Simulation summary

NbMoSe₄ [P6̄m2], Ta incorporated on the Nb sublattice, 1-in-4 replacement by rev-vdW-DF2 → density of states within about 0.4 eV of the Fermi level 0.390 states/eV per atom
InCl, two-dimensional crystal by PBE → ionization energy 5.23 eV